## SiS2 (silicon disulfide), In at the Si position in a sheet, 1 in every 8 substituted
PET-OMat-S (machine-learned potential) results
substitution energy: 1.33 eV

## CdHgTe2 (R3m), In substituting for Hg, 1 in 7
r2SCAN results
remark: doubtful: it includes the strain energy of another functional's geometry
substitution energy: -0.10 eV